DFT results

Within LAK, V2AsP (Amm2) (remark: doubtful: it includes the strain energy of another functional's geometry) is found to have a formation energy referenced to the P63/mmc phases of VP and VAs of 7.765 meV/atom.